SnC in R3m by MACE-MPA-0 (machine-learned potential) → atomic volume 16.1 Å³/atom